First-principles data

Formula	Symmetry	Case	Method	Remark	Result
yttrium- and tantalum-doped TiO₂ anatase (1 Y and 1 Ta in place of titanium in 16 formula units)	-	lowest arrangement found, stress-free, space group P1, the ideal anatase cell's axes a ≤ b	DFT-LDA	not checked against measurements; the cell is polar, so this may be a frozen ferroelectric's response; includes local shifts around the defects	polarization estimated from nominal ionic charges 2.5 μC/cm²
InGaZnO₄	P2/m, No. 10	Li interstitial, with its cations ordered, in the lowest form on its migration path	GGA-PBEsol	a rival form or path lies close; not checked against measurements	relaxation volume in charge state +1 with the Fermi level at the valence band maximum 6.1 Å3; relaxation volume (charge state +1, electron reservoir at the CBM) 9.5 Å3
gas-phase ligand exchange MoH2Cp2 + AlCl3 → MoH2CpCl + AlCpCl2	-	-	r2SCAN-D4//ωB97X-D3(BJ)	not checked against measurements	enthalpy change at 298 K from the separated reactants to the singlet activated complex of step 2 of 2 90.0 kJ mol⁻¹
gas-phase reaction SiH2(NEt2)2 → SiH2(NHEt)(NEt2) + C2H4	-	-	ωB97M(2)//PBE0-D3(BJ)	not checked against measurements	reaction enthalpy at 298 K 75.9 kJ mol⁻¹
gaseous CrOF2	-	name: difluorooxochromium	ωB97M-V//ωB97X-D3(BJ)	-	spin multiplicity of the lowest electronic state 3
clean Si(001)-2×1, strained by +1.5% in its plane	-	reaction Ga (adatom) + Si (top layer) → Ga (top layer) + Si (adatom) (incorporation of an adatom), 2.44 nm² cell	RPBE//r2SCAN+rVV10	not checked against measurements	E_inc (negative = favorable) 0.24 eV
α-quartz SiO₂	-	P incorporated on the Si sublattice neighboring the O self-interstitial, charge 0, spin 1/2, about C2 symmetry, nucleus: Si with 4 O at 1.60 to 1.64 Å, 4.04 Å from the atom with the most spin, mean of 2 alike	HSE	the isotropic part lacks core polarization	weakest principal silicon-29 hyperfine coupling -0.18 MHz; ²⁹Si principal hyperfine coupling constant (intermediate in magnitude) 0.45 MHz; largest-magnitude principal value of the ²⁹Si hyperfine tensor 0.56 MHz
Gd/Ta co-substituted Hf₀.₅Zr₀.₅O₂ (monoclinic, P21/c) with cation fractions of 12.5% and 12.5%, respectively	-	stress-free, one quasi-random Hf12Zr12Gd4Ta4O64 cell	GGA-PBEsol	not checked against measurements	tr(ε∞)/3 5.19
[CrCl₂(H₂O)₄]+ + Cl- = [CrCl₃(H₂O)₃] + H₂O (aqueous)	-	-	ωB97M-V/SMD//B3LYP-D4 with no outer waters	this method missed its lab check; the method's mean absolute error on like measurements is 8.1 log units	log10 of the complex formation constant at 25 °C 8.1; ΔG° of reaction at 25 °C -46.5 kJ mol⁻¹
bare W(110)	-	Zr atom (in C8H23N4Zr; bonded to H and 4 N, and to 2 W of the surface) of reacted Zr(NMe2)4 (split into C8H23N4Zr (on W) and H (on W)), coverage 0.88 per nm²	RPBE ΔSCF on r2SCAN+rVV10 geometries	its lab check passed, but had no case like this; its calibration, in a metal, may not carry over; other products may be lower; less sure for a transition metal in a compound	binding energy Eb of the zirconium 3d5/2 level with respect to the Fermi energy after calibration to one experimental line 179.96 eV
the gas-phase ion-pair formation e⁻ + MnBr(CO)4 → MnBr(CO)3⁻ + CO⁺ + e⁻	-	-	r2SCAN-D4//ωB97X-D3(BJ)	not checked against measurements; the double hybrid and the other functionals disagree	thermodynamic threshold energy at 0 K 12.71 eV
polar Pca2₁ phase of ZrO₂ with 12.5 cat.% Y and 12.5 cat.% Nb	-	stress-free, one quasi-random Zr24Y4Nb4O64 cell, single domain, axis 1 the long one and 3 along the polarization as counted from fluorite	r2SCAN+rVV10	not checked against measurements	piezoelectric tensor element e33 -2.07 C/m²; piezoelectric tensor element e31 -2.34 C/m²; piezoelectric tensor element e32 -2.22 C/m²; piezoelectric tensor element e15 -0.33 C/m²; piezoelectric tensor element e24 0.83 C/m²
SnF4(001)	-	reaction Sn* + 4 F* + 3 Hhfac(g) → Sn vacancy + SnF(hfac)3(g) + 3 HF(g) at a top Sn atom (originally bonded to 6 F), 1.65 nm² cell	rev-vdW-DF2//r2SCAN+rVV10	r2SCAN+rVV10 missed its lab check on which materials etch	overall reaction energy per atom removed 3.08 eV
initially clean RuAl(110) after adsorption of 16.0 Cl atoms per nm²	-	1.00 nm² cell	r2SCAN+rVV10	a rebuilt layer, which a real surface needn't reach; r2SCAN+rVV10's magnetism here may be an artefact	⟨q_Bader⟩, added Cl, CN_Al = 1 -0.81 e; d(Cl-Al), mean for added Cl bonded to 1 Al 2.099 angstrom
bare Si(100) p(2×2) surface with tilted dimers	-	Cl atom (bonded to Al) of intact adsorbed AlCl3, coverage 0.85 per nm²	PBEsol ΔSCF on r2SCAN+rVV10 geometries	its lab check passed, but had no case like this	chlorine 2p3/2 ionisation energy referred to the adsorbate-free surface's vacuum level after calibration against a single measured line 204.46 eV
PdAl	P213	r2SCAN structure	r2SCAN with spin–orbit coupling + Boltzmann transport with a constant relaxation time	the same calculation in r2SCAN missed its lab check on Hall coefficients for a constant mean free path	ordinary Hall effect (OHE) coefficient at 295 K (weak field, negative for electrons) 2.27 ×10⁻¹⁰ m³/C
second intermediate in the aqueous cleavage of the Si-N bond of Si(NH2)(OH)2-NH2 (a cluster model of silicon nitride) by water	-	3 further explicit waters, in pure water, associative path; at this point: adduct	B3LYP-D4/C-PCM	-	silicon–nitrogen separation along the bond to the leaving group 1.951 angstrom
bare Mo(110)	-	surface Mo atom (bonded to 10 Mo, and to C and O of the adsorbate; level with the adsorbate-free surface's top heavy atom; one of 3 alike) beside the adsorbed product of the step CoCp(CO)2 → Co(C5H5)(CO)* + CO*, coverage 0.89 per nm²	r2SCAN on r2SCAN+rVV10 geometries	the product may have lower forms	Bader atomic charge q(Mo) in the electronic ground state 0.26 e; final-state partial charge on Mo from Bader analysis, including the charge of the core hole -0.18 e; highest minus lowest initial-state Mo 3d5/2 core-level shift (CLS) among like atoms 0.13 eV
β-Si3N4	P63/m	B on Si's site next to C on N's site, charge +2, C1 symmetry, local vibrational mode: the highest of 3, mainly a stretch of N-C	r²SCAN	-	fractional contribution of the defect's carbon atom to the kinetic energy of the mode 0.56; normalized kinetic energy distribution (KED) weight in the mode for a neighboring N atom 1.34 Å away from the defect's C 0.42; polar angle θ of the displacement relative to c (defect C) 1 deg
monoclinic (P21/c) ZrO₂ with Sc on 3.12% of cation sites and Cl on 1.56% of anion sites	-	stress-free, one quasi-random Zr31ScO63Cl cell	DFT-LDA	-	orientationally averaged static dielectric constant, clamped cell 19.9; smallest eigenvalue of the static εr tensor at zero strain change 16.2; intermediate principal static dielectric constant at constant strain 20.7; largest principal static relative permittivity ε^S 22.6
monoclinic ZrO₂	P2₁/c, No. 14	Cu incorporated on the Zr sublattice, charge -2, spin 1/2, about C1 symmetry, nucleus: O with 4 Zr at 2.14 to 2.26 Å, 4.41 Å from the atom with the most spin	PBEsol on HSE06 geometries	-	¹⁷O hyperfine coupling (Axx + Ayy + Azz)/3 -2.60 MHz; b(¹⁷O) in A∥ = a + 2b -1.55 MHz; ¹⁷O NQCC -0.86 MHz; Voronoi atomic spin population ρ 0.009 electrons
zinc-blende AlAs	F-43m	interstitial N	HSE	a lower state may be missing; this method missed its lab check	trap level Et − Ev (+/0) 0.26 eV; donor ionization energy (+/0) 1.83 eV; acceptor ionization energy (0/-) 1.21 eV; trap depth Ec − Et (0/-) 0.88 eV; trap level Et − Ev (-/3-) 1.70 eV; trap depth Ec − Et (-/3-) 0.39 eV
dissociative attachment process e + ScOCl → O + ScCl⁻ in the gas phase	-	-	B2GP-PLYP-D3(BJ)//ωB97X-D3(BJ)	not checked against measurements	thermodynamic threshold energy at 0 K 6.05 eV
the reaction Mo(N(CH3)2)4(g) + 2 SiH4(g) → MoSi2(s) + 4 CH3NCH2(g) + 6 H2(g)	-	-	rev-vdW-DF2	this method missed its lab check, putting depositions too far uphill	electronic energy change of the reaction, ΔE 1.41 eV; thermodynamic driving force as ΔG of reaction at 200 °C, each gas at 1 bar -3.76 eV; thermodynamic driving force as ΔG of reaction at 300 °C, each gas at 1 bar -4.67 eV; thermodynamic driving force as ΔG of reaction at 400 °C, each gas at 1 bar -5.60 eV